First-principles data

A recoiling Al atom in AlF3 (α-AlF3 structure, bonded to 6 F, 176-atom cell at 0 K, kicked along [1 -0.14 -0.86 -0.18], 22° from pointing at a bonded neighbour, on a line that passes 0.5 Å from the F atom 4.1 Å ahead, one trajectory after a recoil of 56.3 eV) was studied in r2SCAN molecular dynamics, where its PKA displacement magnitude Δr(t = 3.37 fs) equals 0.66 Å, its PKA displacement magnitude Δr(t = 5.11 fs) equals 0.95 Å, its PKA displacement magnitude Δr(t = 7.07 fs) equals 1.20 Å, its PKA displacement magnitude Δr(t = 10.78 fs) equals 1.61 Å, its PKA displacement magnitude Δr(t = 16.58 fs) equals 2.22 Å and its PKA displacement magnitude Δr(t = 24.55 fs) equals 3.02 Å.

Within r2SCAN molecular dynamics, a recoiling In atom in InP (F-43m) (bonded to 4 P, 144-atom cell at 0 K, kicked along [0.27 -0.77 1], 48° from pointing at a bonded neighbour, on a line that passes 1.0 Å from the In atom 4.0 Å ahead, one trajectory after a recoil of 15.7 eV) is found to have a PKA displacement magnitude Δr(t = 7.4 fs) of 0.38 Å, a PKA displacement magnitude Δr(t = 11.87 fs) of 0.60 Å, a PKA displacement magnitude Δr(t = 16.47 fs) of 0.82 Å, a PKA displacement magnitude Δr(t = 23.66 fs) of 1.16 Å, a PKA displacement magnitude Δr(t = 33.8 fs) of 1.60 Å and a PKA displacement magnitude Δr(t = 50.74 fs) of 2.26 Å.

Within r2SCAN molecular dynamics, a struck Te lattice atom in antimony tritelluride (tetradymite structure, site with 6 Sb neighbours, 140 atoms, T = 0 K, r2SCAN+rVV10 lattice, knock-on along [0.07 -1 0.93 0.13] at 47° to the closest bond direction, path passing 1.9 Å from the Te atom 4.0 Å ahead, one run, E_PKA = 13.1 eV) is found to have a PKA displacement magnitude Δr(t = 7.73 fs) of 0.34 Å, a PKA displacement magnitude Δr(t = 10.28 fs) of 0.45 Å, a PKA displacement magnitude Δr(t = 15.45 fs) of 0.68 Å, a PKA displacement magnitude Δr(t = 23.46 fs) of 1.01 Å, a PKA displacement magnitude Δr(t = 35.01 fs) of 1.46 Å and a PKA displacement magnitude Δr(t = 51.55 fs) of 2.01 Å.

A struck Al lattice atom in aluminum nitride (P6₃mc) (wurtzite, coordinated by 4 N, 192-atom supercell at 0 K, recoil direction about 3° from [101̄0] and 59° from the direction to a bonded neighbor, impact parameter 0.5 Å with the N atom 3.6 Å ahead, single trajectory at a recoil energy of 97.2 eV) was studied in r2SCAN molecular dynamics, where its PKA displacement magnitude Δr(t = 3.42 fs) equals 0.89 Å, its PKA displacement magnitude Δr(t = 4.72 fs) equals 1.22 Å, its PKA displacement magnitude Δr(t = 7.4 fs) equals 1.88 Å, its PKA displacement magnitude Δr(t = 10.73 fs) equals 2.61 Å, its PKA displacement magnitude Δr(t = 16.26 fs) equals 3.34 Å and its PKA displacement magnitude Δr(t = 24.11 fs) equals 4.16 Å.

Within r2SCAN molecular dynamics, a struck Ga lattice atom in gallium(III) nitride (P6₃mc) (wurtzite, coordinated by 4 N, 192-atom supercell at 0 K, recoil direction about 3° from [101̄0] and 59° from the direction to a bonded neighbor, impact parameter 0.6 Å with the N atom 3.7 Å ahead, single trajectory at a recoil energy of 51.4 eV) is found to have a PKA displacement magnitude Δr(t = 5.66 fs) of 0.67 Å, a PKA displacement magnitude Δr(t = 7.57 fs) of 0.89 Å, a PKA displacement magnitude Δr(t = 11.47 fs) of 1.33 Å, a PKA displacement magnitude Δr(t = 17.59 fs) of 1.96 Å, a PKA displacement magnitude Δr(t = 25.78 fs) of 2.63 Å and a PKA displacement magnitude Δr(t = 38.61 fs) of 3.35 Å.